* In4Se3S in P3m1: PBE+rVV10L calculated VBM–CBM gap 0.48 eV